Simulation summary

When Ag2CdSiSeS3 (Cm, No. 8) is calculated with DFT (r2SCAN), the largest Pockels coefficient is 3.31 pm/V, the largest n3r is 52.6 pm/V and the largest n3r over the permittivity along the field is 5.59 pm/V.
We ran r²SCAN and r²SCAN+rVV10 on MgCdTe2 (Cm, No. 8) and found that its largest Pockels coefficient is 4.34 pm/V, its largest n3r is 64.6 pm/V and its largest n3r over the permittivity along the field is 7.45 pm/V.
We ran r²SCAN and r²SCAN+rVV10 on Sr4BiSbO (I4mm, No. 107) and found that its largest Pockels coefficient is 2.03 pm/V, its largest n3r is 44.0 pm/V and its largest n3r over the permittivity along the field is 2.47 pm/V.
We ran r²SCAN and r²SCAN+rVV10 on Zn2SnSe4 (I-42m, No. 121) and found that its largest Pockels coefficient is 5.04 pm/V, its largest n3r is 95.8 pm/V and its largest n3r over the permittivity along the field is 9.64 pm/V.
We ran DFT (r2SCAN) on ZnSc2GeO6 (R3, No. 146) and found that its largest Pockels coefficient is 3.06 pm/V, its largest n3r is 27.6 pm/V and its largest n3r over the permittivity along the field is 1.46 pm/V.
When barium zinc fluoride (BaZnF4) (Cmc21, No. 36) is calculated with DFT (r2SCAN), the largest Pockels coefficient is 1.39 pm/V, the largest n3r is 5.15 pm/V and the largest n3r over the permittivity along the field is 0.47 pm/V.
When BaCa2In6O12 (P-6, No. 174) is calculated with DFT (r2SCAN), the largest Pockels coefficient is 0.27 pm/V, the largest n3r is 2.35 pm/V and the largest n3r over the permittivity along the field is 0.14 pm/V.
We ran DFT (r2SCAN) on half-Heusler NbRuSb and found that its largest Pockels coefficient is 2.29 pm/V, its largest n3r is 207 pm/V, its largest n3r over the permittivity along the field is 5.92 pm/V and its refractive index is 4.485.
When BeGeAsP (Cc, No. 9) is calculated with DFT (r2SCAN), the largest Pockels coefficient is 1.52 pm/V, the largest n3r is 52.2 pm/V and the largest n3r over the permittivity along the field is 4.51 pm/V.
We ran DFT (r2SCAN) on sodalite-type Na4Ga3Ge3O12Cl and found that its largest Pockels coefficient is 1.39 pm/V, its largest n3r is 5.52 pm/V, its largest n3r over the permittivity along the field is 1.00 pm/V and its refractive index is 1.582.
When tin niobate (SnNb2O6) (R3m, No. 160) is calculated with DFT (r2SCAN), the largest Pockels coefficient is 33.9 pm/V, the largest n3r is 434 pm/V and the largest n3r over the permittivity along the field is 12.0 pm/V.
We ran r²SCAN and r²SCAN+rVV10 on In2TeS2 (I41md, No. 109) and found that its largest Pockels coefficient is 2.11 pm/V, its largest n3r is 26.0 pm/V and its largest n3r over the permittivity along the field is 3.67 pm/V.